Calculated properties

[HSEsol+SOC] RuIrGa2 (P4/mmm): average DOS within approximately ±0.2 eV of the Fermi level = 0.201 states/eV per atom, mean carrier speed at the Fermi energy = 10.22 10⁵ m/s
[r2SCAN meta-GGA] ordered LaAlSe0.5S1.5 (Pm): avg. NN distance (Se) = 2.394 Å, avg. NN distance (S) = 2.513 Å
[r2SCAN meta-GGA] Si3C (P-3m1), +1% [11-20] uniaxial strain (remark: without LO-TO splitting): highest Γ-point phonon frequency = 740 cm-1
[GGA-PBEsol] Sc6Ir3CuAg2 (Immm): bulk elastic modulus = 136 GPa
[HSE06 hybrid DFT] Hf3ZrCN3 (Pm-3m), +0.8% biaxial strain in the (110) plane: volume per atom = 12.0 Å^3/atom
[rVV10] ScBiSb2Se2Te4 (Pm), ε_biax = +1% in the (010) plane: volume per atom = 32.4 Å^3/atom
[WC] NiAuIn (F-43m): average DOS within approximately ±0.2 eV of the Fermi level = 0.546 states/eV per atom, mean carrier speed at the Fermi energy = 7.387 10⁵ m/s
[MS0] FePTe (P21/c): ΔE_f = -0.36 eV per atom